First-principles data

VTaGe (P-62m, No. 189) by DFT-r2SCAN => Ta 5d PDOS per atom integrated over occupied states 4.1, occupied Ta 5d band center relative to the Fermi level -2.68 eV, V 3d PDOS per atom integrated over occupied states 4.0, occupied V 3d band center relative to the Fermi level -1.88 eV, Ge 4s PDOS per atom integrated over occupied states 1.3, occupied Ge 4s band center relative to the Fermi level -10.07 eV